First-principles data

1. ScHfZr3AlN2 (P3m1): DFT-PBEsol volume per atom 16.8 Å³/atom
2. cubic SrHfO3 (Pm-3m), at 8 GPa: rSCAN volume per atom 13.2 Å³/atom
3. β-NiMn: DFT-PBEsol crystal density 8.211 g/cm^3, average nearest-neighbour interatomic distance 2.462 Å, lattice parameter along the a axis 2.843 Å, average Ni-site bond length (8 nearest neighbors) 2.462 Å; vs lab value: a = 2.97 Å (β, cubic, powder, precipitate isolated from aged Fe-Ni-Mn martensite, X-ray diffraction)
4. TiSiO4 (Cmmm): DFT-r2SCAN formation enthalpy -3.08 eV per atom
5. BeGeCTe (I212121): DFT-PBEsol volume per atom 16.6 Å³/atom
6. ZnGeN2 (P21/c): SevenNet-0 (machine-learned potential) formation enthalpy -0.17 eV per atom
7. Mn4Se3Te, sheet, +1.5% uniaxial strain along a shortest lattice vector, other dimensions held: WC DOS near EF (about ±0.2 eV) 0.435 states/eV per atom, DOS spin polarization near EF 35.77 %, largest local spin magnetic moment μ_spin 1.596 Bohr magnetons
8. Sr2TiRuO6 (P4/mmm), -0.75% biaxial strain in the (001) plane: DFT-PBEsol DOS near EF (about ±0.2 eV) 0.333 states/eV per atom, strain energy per atom 1.913 meV per atom, ⟨σ∥⟩ (tension positive) -3.254 GPa